Simulation summary

Formula & Space group & System & Method & Remark & Result \\
\hline
bare Cu(111) slab & - & surface Cu atom (bonded to 9 Cu, and to P of the adsorbate; level with the adsorbate-free surface's top heavy atom) beside reacted POCl3 (split into Cl2OP (on Cu) and Cl (on Cu)), coverage 1.14 per nm² & r2SCAN+rVV10 & other products may be lower & shortest Cu–Cu bond length 2.47 angstrom; longest Cu–Cu bond length 2.61 angstrom; d(Cu–P_ads) 2.20 angstrom \\
amorphous In-Ga oxide (In:Ga = 3:1) & - & O atom (bonded to 4 In; 3.21 Å from the defect) at interstitial H (charge -1; as a hydroxyl; nearest metals In at 2.5 Å, In at 2.5 Å, In at 2.8 Å, In at 3.0 Å and In at 3.1 Å) & LAK on r2SCAN geometries & such values missed their lab check; a learned potential made the glass; it may ionize in a larger cell; metals trap two of the electrons, and in HSE06 such forms are almost never as stable as charge +1; includes a lasting rearrangement of the glass & electric quadrupole coupling constant C_Q of the O-17 nucleus 2.25 MHz \\
amorphous SiO₂ film surface with an areal OH density of 4.1/nm² & - & reaction O-[C4H12NSi]* + Hf(NMe2)4 → O-Hf(NMe2)3* + [C4H12NSi]NMe2 (Hf(NMe2)4 = tetrakis(dimethylamido)hafnium) at a full inhibitor layer of bis(dimethylamino)dimethylsilane (bound by SiMe2(NMe2)2 + H* → SiC4H12N* + C2H7N; 2.1 per nm²), 1.45 nm² cell, gas at 10 Pa & transition-state theory on optB88-vdW//r2SCAN+rVV10 & not checked against measurements; one patch of a glass that a learned potential made; the slab has a lower form; with estimated vibrations & common logarithm of the forward reaction rate coefficient (per second, from the adsorbed state) at 250 °C -8.3 \\
O_ad on acac/Ir(111) with an acac areal density of 1.9 nm⁻² & - & 1.61 nm² cell, acac: acetylacetonate & optB88-vdW//rev-vdW-DF2 & the same calculation in rev-vdW-DF2 missed its lab check on clean surfaces; the clean surface's cell may differ in width & E_ads − E_ads(clean surface), positive if weaker -0.02 eV \\
reaction AlF(NH₂)(g) + e⁻ → Al(NH₂)(g) + F⁻(g) & - & - & r2SCAN-D4//ωB97X-D3(BJ) & not checked against measurements & 0 K thermochemical threshold energy 1.89 eV \\
an isolated pair of neutral Cu and In atoms & - & lowest electronic state found, relative to the separate atoms & scalar-relativistic Hartree-Fock & not checked against measurements & interatomic potential at 1.3 Å 41.90 eV; interatomic potential at 1.4 Å 26.97 eV; interatomic potential at 1.5 Å 17.48 eV; interatomic potential at 1.6 Å 11.38 eV; interatomic potential at 1.8 Å 4.824 eV; interatomic potential at 2 Å 1.976 eV \\
magnesium-doped ZrO₂ in the polar Pca2_1 phase, Mg on 3.12% of cation sites with compensating V_O on 1.56% of O sites & - & (111) film at +3% biaxial strain, one quasi-random Zr31MgO63 cell, uniform polarization reversal with oxygen crossing the cation planes, through Pbcm & r2SCAN+rVV10 & the polar phase is strongly distorted & mean anion displacement between the two polarization states, relative to the cations 0.831 angstrom; effective charge per anion over the polarization reversal path -2.00 e \\
reaction Ru(C6H6)(chd)* → Ru(cyclo[CCHCHCHCHCH])(chd)* + H* on Ru(0001) precovered with 3.8 NH per nm² & - & 1.59 nm² cell, chd: 1,3-cyclohexadiene & harmonic transition-state theory on optB88-vdW//rev-vdW-DF2 & the same calculation in rev-vdW-DF2 missed its lab check on clean surfaces' barriers; any barrier to entering the layer is left out; may be too fast, as any rise to the separated fragments isn't counted & log10 of the reactive sticking coefficient at 300 °C, neglecting site blocking by the layer -0.8 \\
amorphous indium-zinc oxide (1:2 In:Zn) & - & In atom (bonded to 6 O at 2.12 to 2.33 Å), defect-free, quenched sample 2 & HSE06 on r2SCAN geometries & such values missed their lab check, which had only other elements; a learned potential made the glass & ¹¹⁵In C_Q -166 MHz \\
zincite (ZnO) & - & C replacing O (C_O), charge -1, spin 1/2, about C1 symmetry, nucleus: Zn with 1 C at 1.95 Å and 3 O at 1.99 to 2.03 Å, 1.95 Å from the atom with the most spin & PBEsol on HSE06 geometries & the isotropic part lacks core polarization & isotropic hyperfine coupling constant of ⁶⁷Zn 33.8 MHz; ⁶⁷Zn anisotropic hyperfine constant b (A∥ = a + 2b) 6.44 MHz \\
OSG (SiCOH) with a Si-CH₂-Si to Si-O-Si ratio of 1:3 (Si₃₂C₁₆O₄₈H₃₂ cell) & - & reaction Si-O + HBr → Si-Br + H-O of one molecule with one Si-O bond, lowest found in a search over such bonds & r2SCAN on r2SCAN+rVV10 geometries & barely checked against measurements; the glass is a bond-switching model; probably about 0.2 eV too low, to judge by coupled cluster on molecules; the attacked bond doesn't fully break & transition-state energy relative to the gas-phase molecule and pristine glass 1.12 eV \\
monoclinic HfO₂ & P2₁/c & Ta replacing Hf (Ta_Hf), charge 0, spin 1/2, about C1 symmetry, nucleus: Hf with 7 O at 2.05 to 2.25 Å, 3.44 Å from the atom with the most spin & PBEsol on HSE06 geometries & hardly checked against measurements for such a metal; the isotropic part lacks core polarization & isotropic component of the ¹⁷⁷Hf hyperfine tensor 13.6 MHz; axial hyperfine constant b of hafnium-177 with A∥ = a + 2b 0.63 MHz \\
fcc rhodium(111) electrodes sandwiching roughly 10 Å of melt-quenched TiN & - & mean of 3 small samples, listed from the bottom up, close-packed rows parallel, the two leads twinned & r2SCAN + Landauer transport & this method missed its lab check on sharp joins of pure metals; a learned potential made the glass; the film is partly ordered; it has moments that may be an artifact & Sharvin-corrected specific resistance 6.06 fΩ m² \\
Si₂Cl₆(ads) on bare α-phase Al₂O₃(0001) & - & coverage 0.73 per nm², intact & ωB97M-V//r2SCAN+rVV10 & not checked against measurements; at best metastable, as a reacted form is lower in r2SCAN+rVV10 & adsorption energy (negative if bound) -1.07 eV \\
Pt(111) bearing 0.9 terrace F per nm² & - & etch step *PtF4 + *F → PtF5(g) (the Pt is an adatom, and takes F from the terrace), 1.07 nm² cell & rev-vdW-DF2//r2SCAN+rVV10 & not checked against measurements; its electronic state is in doubt; the open-shell product is less sure & desorption energy (E_des) of the gas-phase product 3.43 eV \\
SiF2I adsorbed on Si-terminated C49-TiSi2(021) (axes a < c < b) & - & - & r2SCAN+rVV10//rev-vdW-DF2 & the same calculation in rev-vdW-DF2 missed its lab check; a pose with a barely broken bond is lower; some starts fell apart, so it may be short-lived & ΔE_form (ref. HF(g), SiH₄(g), HI(g), H₂(g)) -4.23 eV \\